First-principles data

Calculations on RhO(chd) adsorbed on Rh(100) (chd: 1,3-cyclohexadiene) with optB88-vdW//rev-vdW-DF2 (remark: the same calculation in rev-vdW-DF2 missed its lab check) yield a formation energy relative to Rh(s), CH$_{4}$(g), H$_{2}$O(g) and H$_{2}$(g) of 5.04 eV.